Simulation summary

Within r²SCAN, N on O's site in amorphous InGaZnO4 of low density (5.24 g/cm³) (Fermi level at the conduction band minimum, against ½N2 and ½O2) (remark: a learned potential made the glass; not checked against measurements, and a related check on crystals missed) is found to have a site-to-site standard deviation of the formation energy in charge state +1 of 0.36 eV and a site-to-site standard deviation of the formation energy in charge state -1 of 0.31 eV.
As on the Si site at the (101) twin boundary in MnP-type NiSi (solute coverage of one atom per 1.01 nm²) was studied in PBEsol (remark: not checked against measurements; the fracture surfaces are metastable), where its Rice-Wang change in cleavage work per impurity atom (negative when embrittling), impurity at its minimum-energy site on either cleaved surface equals -1.03 eV.
CH₃C(C)OH* on Ir(211) was studied in r²SCAN+rVV10//rev-vdW-DF2 (remark: the same calculation in rev-vdW-DF2 missed its lab check), where its ΔEf (vs. CH₄(g), H₂O(g), H₂(g)) equals 2.33 eV.
Within rev-vdW-DF2//r²SCAN+rVV10, the reaction Ge2H6(g) → GeH3* + GeH3* (dissociative adsorption) at the two atoms of one dimer (bare Si and bare Si) on otherwise bromine-terminated Si(001) 2x1 surface (2.36 nm² surface cell) (remark: r2SCAN+rVV10 missed its lab check on barriers; a lower path may exist) is found to have an activation barrier relative to the adsorbed state of 0.64 eV, a ΔE‡ measured from the infinitely separated reactants of -0.08 eV, a reverse activation energy of 2.17 eV and an energetic span δE, max(Ej − Ei) with state j after state i of 0.64 eV.
Within PBE0-D3(BJ), gaseous SeMePh is found to have a total dipole moment of 1.19 D, an energy of the highest-lying occupied molecular orbital of -5.90 eV, a calculated HOMO–LUMO gap of 5.54 eV, a zero point energy of 337.3 kJ/mol, a S°(298 K) of 372 J/(mol K) and a harmonic ν̃ of the most intense IR band of 753 cm⁻¹.
Within rev-vdW-DF2//r²SCAN+rVV10, the reaction O-H* + AlMe2(OiPr) → O-AlMe(OiPr)* + CH4 (AlMe2(OiPr) = isopropoxodimethylaluminium) at a full inhibitor layer of bis(dimethylamino)dimethylsilane (bound by SiMe2(NMe2)2 + H* → SiC4H12N* + C2H7N; 1.8 per nm²) on a-Al₂O₃ (7.2 OH/nm²) (1.11 nm² supercell) (remark: not checked against measurements; one patch of a glass that a learned potential made; the slab has a lower form) is found to have a transition-state level, with the zero of energy at the separated reactants of -0.71 eV, an activation energy from the adsorbed state of 0.97 eV, a transition-state energy difference between the inhibited and uninhibited surfaces (inhibited − uninhibited, each at its best site) of 0.89 eV, an E(adsorbed products) − E(separated reactants) of -2.58 eV and an overall energy change of reaction from isolated reactants to isolated products of -2.35 eV.
Within LDA, orthorhombic antipolar HfO₂ (space group No. 61, Pbca) containing aluminum on 6.25% of its cation sites and charge-balancing oxygen vacancies on 1.56% of its O sites (polar-phase (111) in-plane lattice, ε∥ = -1%, this phase in its lowest-energy epitaxial orientation, single quasirandom Hf₃₀Al₂O₆₃ supercell) (remark: not checked against measurements) is found to have a short lattice constant of the pseudocubic cell of 4.919 Å, an intermediate-length cell edge in the pseudocubic setting of 4.961 Å and a max(apc, bpc, cpc) of 5.130 Å.
Within r²SCAN+rVV10, one Xe atom in amorphous sp²-BN (TS geometry, diffusion bottleneck of a single cell, ring with 8 B and 8 N, center 2.3 Å from the nearest atom of the guest-free host, shortest contact d(Xe–B) = 2.69 Å) (remark: the glass is a bond-switching model) is found to have a harmonic vibrational frequency of the guest's highest mode with the glass atoms frozen of 200 cm⁻¹ and a 2nd largest harmonic wavenumber of the guest species with the host immobilized of 160 cm⁻¹.